Q: What does DFT-HSE06 give for Mg2Zn4S5Se [Cm]?
A: The calculated largest eigenvalue gap in the neighborhood of the Fermi level is 3.227 eV and the calculated highest occupied to lowest unoccupied eigenvalue gap is 3.227 eV.

Q: What does DFT-r2SCAN give for Ga substituting for Ge (site 6 of 6) in Ge11C [C2] (1 in 22)?
A: The ΔE_sub is -0.05 eV.

Task: estimate the PBE0 result for a neutral Sc-on-Zn antisite in ScZnCrO4 [Imma] (28-atom cell) (remark: doubtful).
Answer: net spin magnetisation per cell 0.000 Bohr magnetons and maximum site-projected spin moment 2.773 Bohr magnetons

Task: estimate the r²SCAN+rVV10 result for Y3Pt2AuZn3 [P31m, trigonal].
Answer: DOS within ~0.4 eV of EF 0.615 states/eV per atom

Q: What does r²SCAN+D3(BJ) give for the (0001) face of ordered Sn0.5Ge0.5 [P63/mmc, hexagonal] (7.1 Å film, hydrogen-capped)?
A: The E_vac − E_VBM is 4.67 eV.

Task: estimate the optB88-vdW result for Ti3Rh6Sn2Ge [Immm, orthorhombic] (remark: doubtful: it includes the strain energy of another functional's geometry).
Answer: ΔE_mix vs. I4/mmm TiRh2Sn and I4/mmm TiRh2Ge -1.133 meV/atom

Q: What does r²SCAN+D3(BJ)-ATM give for Sc2BiO2 [I4/mmm]?
A: The DOS within ~0.2 eV of EF is 0.109 states/eV per atom.

Task: estimate the DFT-r2SCAN result for a neutral missing Ga atom (VGa) in Ga2Al [P4/mmm, tetragonal] (54-atom cell).
Answer: DOS within ~0.4 eV of EF 0.371 states/eV per atom

Q: What does r²SCAN+rVV10 give for Pt3Al [Pm-3m]?
A: The DOS within ~0.4 eV of EF is 0.571 states/eV per atom.

Task: estimate the DFT-PBEsol result for the (110) face of ordered PbSe0.5Te0.5 [P2/m, monoclinic] (11.5 Å film).
Answer: surface energy 0.43 J/m2

Q: What does DFT-r2SCAN give for Au substituting for Pd in Ca2PdNi3As4 [P-4m2] (1 in 4)?
A: The unit cell dimension a is 4.189 Å, the lattice parameter c is 9.663 Å, the mean dopant–neighbour distance over the 4 closest atoms is 2.565 Å and the atomic volume change ΔΩ/Ω0 is 0.722 %.

Task: estimate the SevenNet-l3i5 (machine-learned potential) result for a neutral missing Co atom (VCo) (next to 6 Co) in Ta4Co7Ag [R-3m, rhombohedral] (36-atom cell, from the pure elements).
Answer: defect formation energy 1.73 eV

Q: What does DFT-r2SCAN give for TiNbCu [P4/nmm, tetragonal]?
A: The unit cell dimension a is 3.218 Å, the lattice parameter c is 8.958 Å, the crystal density is 7.316 g/cm³, the ⟨dNN⟩ is 2.676 Å and the Nb–neighbour distance averaged over the 14 closest atoms is 2.969 Å.

Q: What does r²SCAN+SOC give for Ga substituting for B in SrIr2B2 [Fddd] (1 in 12)?
A: The DOS within ~0.4 eV of EF is 0.190 states/eV per atom.

Q: What does DFT-r2SCAN give for a S substitutional on As (SAs) (next to 1 As) in ordered In0.5Al0.5As [Amm2, orthorhombic] (1 in 18)?
A: The DOS within ~0.4 eV of EF is 0.316 states/eV per atom.

Task: estimate the DFT-HSE06 result for Cs6OTe2 [P-3, trigonal].
Answer: calculated largest eigenvalue gap in the neighborhood of the Fermi level 2.644 eV and calculated highest occupied to lowest unoccupied eigenvalue gap 2.644 eV

Task: estimate the DFT-HSE06 result for Ir substituting for Nb (6-fold site) in CsSr2Nb3O10 [P4/mmm] (1 in 6) (remark: doubtful).
Answer: calculated largest eigenvalue gap in the neighborhood of the Fermi level 1.327 eV

Q: What does DFT-HSE06 give for the (010) face of PtPd5GeSi2 [Amm2, orthorhombic] (16.7 Å film)?
A: The DOS within ~0.2 eV of EF is 0.154 states/eV per atom.

Q: What does DFT-r2SCAN give for a Li substitutional on Nb (LiNb) in A15 Nb3Au (1 in 24)?
A: The DOS within ~0.4 eV of EF is 1.014 states/eV per atom.

Q: What does DFT-HSE06 give for a neutral Te-on-Se antisite in Zn4SeTe3 [P-43m] (32-atom cell, from the pure elements) (remark: doubtful: it includes the strain energy of another functional's geometry)?
A: The defect formation energy is 0.45 eV.

Q: What does PET-MAD-S 1.6 (machine-learned potential) give for an Al substitutional on Ga (AlGa) in La3Ni4Ga2 [C2/m, monoclinic] (1 in 6)?
A: The ΔE_sub is 0.18 eV.

Task: estimate the DFT-r2SCAN result for a Ti substitutional on vanadium (Ti_{V}) in HfVF6 [Fm-3m, cubic] (1 in 4).
Answer: unit cell dimension a 8.141 Å, mean dopant–neighbour distance over the 6 closest atoms 2.071 Å and atomic volume change ΔΩ/Ω0 0.619 %

Task: estimate the DFT-HSE06 result for a Zr substitutional on Ti (ZrTi) in TiRhAs [Pnma, orthorhombic] (12.5% Zr) (remark: doubtful: the k-mesh, or the interpolation on it, may be too coarse).
Answer: DOS within ~0.4 eV of EF 0.212 states/eV per atom

Q: What does HSE03 give for the (110) surface of wolframite-type ScTaO4 [P2/c] (3.7 Å film) (remark: doubtful: it includes the strain energy of another functional's geometry)?
A: The surface energy is 1.13 J/m2.

Q: What does evGW0@r²SCAN give for an Y substitutional on La (YLa) in MgLa2GeO6 [R-3, rhombohedral] (1 in 8)?
A: The calculated largest eigenvalue gap in the neighborhood of the Fermi level is 7.799 eV and the calculated highest occupied to lowest unoccupied eigenvalue gap is 7.799 eV.

Q: What does MACE-MPA-0 (machine-learned potential) give for Cs2K3NaI6 [Cm, monoclinic]?
A: The Hill shear modulus is 5.02 GPa, the Hill Young's modulus EH is 13.01 GPa, the highest Gamma-point phonon wavenumber of the calculated cell is 126.0 1/cm, the ΔE_mix vs. P-3m1 CsK2I3 and P-3m1 CsNa2I3 is 5.068 meV/atom, the polycrystalline Poisson's ratio ν (Hill average) is 0.295 and the longitudinal sound velocity vl (polycrystalline) is 2.268 km/s.

Task: estimate the DFT-r2SCAN result for an Ir substitutional on Mo (IrMo) (site 2 of 2) in α-nickel(II) molybdate [C2/m, monoclinic] (1 in 4).
Answer: maximum site-projected spin moment 1.706 Bohr magnetons

Q: What does r²SCAN+D3(BJ)-ATM give for a neutral missing Se atom (VSe) (next to 4 Pd) in Pd5CuSe8 [I-4m2, tetragonal] (28-atom cell)?
A: The DOS within ~0.4 eV of EF is 0.487 states/eV per atom.

Task: estimate the DFT-PBEsol result for a neutral La vacancy in hexagonal LaH3O3 [P63/m] (28-atom cell).
Answer: net spin magnetisation per cell 3 Bohr magnetons and maximum site-projected spin moment 0.155 Bohr magnetons

Q: What does DFT (LDA) give for the (100) face of SrMgHfPt2 [I-4m2, tetragonal] (8.7 Å film)?
A: The DOS within ~0.2 eV of EF is 0.765 states/eV per atom.

Task: estimate the DFT-r2SCAN result for a neutral missing F atom (VF) in YRhF6 [R-3, rhombohedral] (32-atom cell).
Answer: mean outward relaxation of the nearest neighbours around the defect 0.075 Å and greatest distance moved by any host atom 0.388 Å

Task: estimate the PET-OMAD-S (machine-learned potential) result for the (100) face of YScIn2N4 [I-4m2, tetragonal] (7.1 Å film).
Answer: surface energy 0.93 J/m2